First-principles data

beta-gallium oxide, substitutional tungsten impurity at the gallium site, charge 0, spin 3/2, on the Ga site with 6 O at a mean 2.00 Å, about Cs symmetry, nucleus: Ga with 4 O at 1.82 to 1.86 Å, 3.4 Å from the atom with the most spin, mean of 2 alike | r2SCAN on HSE06 geometries (remark: the isotropic part lacks core polarization; in a test radical the isotropic part was over 25% off the all-electron value) | isotropic ⁶⁹Ga hyperfine coupling a: 35.2 MHz | axial ⁶⁹Ga hyperfine coupling b (A∥ = a + 2b): 0.96 MHz